Q: What does r²SCAN give for monoclinic CsAgS₃ (No. 15)?
A: The electron effective mass m* is 0.51 m_e.

Q: What does HSE06 give for a monoclinic Ca₂LaTaO₆(010) slab (No. 12) (5.9 Å thick)?
A: The calculated lowest direct band-gap energy E_dir is 3.934 eV.

Task: estimate the r2SCAN+rVV10 result for aluminum on the magnesium site (Al_Mg) in cubic MgZrCo₄ (No. 216) (1 in every 4 substituted).
Answer: N(E) within ~0.4 eV of EF 0.895 states/eV per atom, spin polarization near the Fermi level -49.14 % and maximum local spin moment 1.663 μ_B

Task: estimate the PBEsol result for N substituting for O (site 5 of 5) in Cs2Bi2O5 (P1) (5% N) (remark: doubtful).
Answer: net spin magnetization integrated over the cell 1 μ_B

Q: What does r²SCAN give for a neutral vacant antimony site (Va_Sb) (site 1 of 2) in a sheet of Sb₃Se₄ (supercell size: 28 atoms, chemical potential limit: Sb-rich) (remark: doubtful: it includes the strain energy of another functional's geometry)?
A: The defect formation energy is -1.27 eV.

Task: estimate the rev-vdW-DF2 result for a neutral vacant selenium site (Va_Se) (next to 3 Cd and 1 Zn) in orthorhombic Cd₃ZnSSe₃ (No. 38) (relative to the pure elements, supercell of 32 atoms) (remark: doubtful: it includes the strain energy of another functional's geometry).
Answer: defect formation energy 2.21 eV

Q: What does r²SCAN give for a trigonal SrYAu₂Zn₂(112̄0) slab (No. 164) (9.1 Å thick) (remark: doubtful)?
A: The N(E) within ~0.2 eV of EF is 0.734 states/eV per atom.

Q: What does r²SCAN give for trigonal CsPbBiCl₆ (No. 149)?
A: The volume is 39.4 Å^3/atom.

Task: estimate the HSE06 result for lanthanum on the zirconium site (La_Zr) (8-fold site) in tetragonal Zr₃GeO₈ (No. 121) (1 in every 12 substituted) (remark: doubtful: the run may have ended in a false, metastable or unconverged electronic or spin state).
Answer: calculated widest DOS gap near the Fermi level EF 5.638 eV and calculated energy separation between the highest filled and lowest empty states 0.000 eV

Q: What does optB88-vdW give for a tetragonal Na₂InGaSe₄(100) slab (No. 82) (6.7 Å thick) (remark: doubtful: it includes the strain energy of another functional's geometry)?
A: The surface formation energy is 0.50 J/m².

Q: What does LDA give for antimony on the hafnium site (Sb_Hf) in CdI2-type hafnium(IV) telluride (1 in every 9 substituted) (remark: doubtful)?
A: The N(E) within ~0.4 eV of EF is 0.270 states/eV per atom.

Task: estimate the optB88-vdW result for a neutral Ti vacancy (site 2 of 2) in HfTi2N3 (P-1) (24-atom cell).
Answer: N(E) within ~0.4 eV of EF 0.371 states/eV per atom

Task: estimate the PBEsol result for monoclinic Y₃LuS₄Te₂ (No. 5) (remark: doubtful: it relaxed to a cell whose proportions differ from the given one's by over 8%).
Answer: formation energy per atom -1.87 eV/atom

Q: What does PBEsol give for orthorhombic HfCoSi (No. 62)?
A: The N(E) within ~0.4 eV of EF is 0.684 states/eV per atom.

Q: What does r²SCAN give for orthorhombic Y₄Ni₃PdAs₄ (No. 25)?
A: The formation energy per atom is -1.21 eV/atom.

Q: What does r²SCAN give for carbon on the oxygen site (C_O) (5-fold site) in orthorhombic Cd₂SnO₄ (dicadmium stannate) (No. 55) (1 in every 16 substituted)?
A: The net spin magnetization integrated over the cell is 2 μ_B.